Simulation summary

LaCo2BP (No. 63) by PBE -> V/N 14.3 Å³/atom
Na2CuSi2O6 (P21/c), on the lattice of Na2CuC2O6 by PBE+U+D3(BJ) -> highest spin moment of any atom 0.637 μ_B
AuGa3 (No. 139) by LDA (remark: doubtful: it includes the strain energy of another functional's geometry) -> ΔE relative to Amm2 41.70 meV per atom
Hf2Ti3SiCN3 (No. 44), pressurized to 1.5 GPa by PET-OMAD-S (machine-learned potential) -> V/N 12.5 Å³/atom